magnesium platinum oxide (MgPtO3) (R3c, no. 161) by r²SCAN => computed energy band gap 1.62 eV